DFT results

Be2 Cu1 Ga1 Te4 (I$\bar{4}$2m) / HSE06+D3 / calculated minimum direct band gap 2.35 eV / density 5.80 g/cc
Mg1 O4 Sc2 (Fd$\bar{3}$m) / r2SCAN / calculated minimum direct band gap 4.46 eV
zinc hexafluorostannate (ZnSnF$_{6}$) (R$\bar{3}$) / HSE06 / calculated minimum direct band gap 6.36 eV / calculated band gap including spin-orbit coupling 6.36 eV
Cd2 Cl2 S1 (P$\bar{3}$m1) / r²SCAN+rVV10 / calculated minimum direct band gap 2.57 eV
B1 Ca1 Lu1 O4 (Pnma) / HSE06 / calculated minimum direct band gap 6.14 eV
I4 Na3 Tl1 (I4/mmm) / HSE06 / calculated minimum direct band gap 2.88 eV
AuPS4 (C2) / HSE06 / calculated minimum direct band gap 1.89 eV
Cl2 Se1 Sr2 (P$\bar{3}$m1) / r²SCAN+rVV10 / calculated minimum direct band gap 4.23 eV
tristrontium silicate (Sr$_{3}$SiO$_{5}$) (P4/ncc) / HSE06 / calculated minimum direct band gap 5.59 eV
insoluble anhydrite (calcium sulphate) / HSE06 / calculated minimum direct band gap 8.60 eV
Al2 Li2 O10 Si3 (P$\bar{1}$) / HSE06 / calculated minimum direct band gap 7.29 eV
HfZr2Ir3Sb3 (Imm2) / HSE06 / calculated minimum direct band gap 2.25 eV
K3RhBr6 (P21/c) / HSE06 / calculated minimum direct band gap 3.14 eV
As2 Hf2 S7 (Pm) / HSE06 / calculated minimum direct band gap 1.43 eV
Cd2 I3 (P$\bar{3}$m1) / HSE06 / calculated minimum direct band gap 2.92 eV
As2 K2 Pt1 (Cmcm) / HSE06 / calculated minimum direct band gap 0.97 eV